According to rVV10, Mn$_2$Co$_4$In$_3$Ga$_3$ (space group I4/mmm, #139) (remark: doubtful: it includes the strain energy of another functional's geometry) has an enthalpy of mixing ΔH$_{mix}$ from the P4/mmm end members MnCo$_2$Ga$_3$ and MnCo$_2$In$_3$ of 63.19 meV/atom.